{"compound": "CsCu₂GeF₈", "space_group": "C2/m, #12", "method": "r2SCAN", "E_f [eV per atom]": -2.27}
{"compound": "La2Ni4SnP3", "space_group": "P-4m2", "method": "r2SCAN", "unscreened plasma frequency [eV]": 3.62, "r.m.s. Fermi speed [×10⁵ m/s]": 3.75, "ρ0λ product [×10⁻¹⁶ Ω m²]": 15.2, "lowest plasma frequency ωp [eV]": 2.62, "maximum plasma frequency [eV]": 4.03, "product of resistivity and electron mean free path along the most favourable axis [×10⁻¹⁶ Ω m²]": 12.4}
{"compound": "HfTiC", "space_group": "Pmmn, #59", "method": "r2SCAN", "atomic volume [Å³ per atom]": 14.8}
{"compound": "Sc₄RuBi", "space_group": "C2/c, #15", "method": "r2SCAN", "mean atoms-in-molecules (AIM) charge on Sc [e]": 1.25, "mean atoms-in-molecules (AIM) charge on Ru [e]": -2.93, "mean atoms-in-molecules (AIM) charge on Bi [e]": -2.07}
{"compound": "Na2Fe(CO3)(PO4)", "space_group": "P21/m", "method": "r2SCAN+U", "highest spin moment in any atom-centred sphere [Bohr magnetons]": 4.00}
{"compound": "C₆H₂N₁₀O₁₀", "space_group": "P2₁/c, #14", "method": "r2SCAN+rVV10", "carbon 2p occupation number per atom": 2.5, "occupied C 2p band center relative to the valence band maximum [eV]": -6.16, "hydrogen 1s occupation number per atom": 0.6, "occupied H 1s band center relative to the valence band maximum [eV]": -6.39, "oxygen 2p occupation number per atom": 4.2, "occupied O 2p band center relative to the valence band maximum [eV]": -3.55}
{"compound": "Cs4LiNp3O12", "space_group": "Immm", "method": "r2SCAN", "conduction-band density-of-states effective mass [mₑ]": 16, "NC (300 K) [cm⁻³]": 1.7e+21, "ΔE to next CB (same spin) [eV]": 0.53, "energy distance to the bottom of the conduction band of opposite spin [eV]": 0.01, "valence-band density-of-states effective mass [mₑ]": 14, "valence band effective density of states Nv at 300 K [cm⁻³]": 1.3e+21}
{"compound": "C₇H₇CaNO₆", "space_group": "C2/c, #15", "method": "r2SCAN+rVV10", "ratio of bulk modulus to shear modulus": 2.22, "longitudinal sound velocity vL [km s⁻¹]": 4.73, "transverse acoustic velocity [km s⁻¹]": 2.51, "Debye-averaged speed of sound [km s⁻¹]": 2.80, "Debye temperature (ΘD) [K]": 386, "amorphous limit of the lattice thermal conductivity [W m-1 K-1]": 1.2}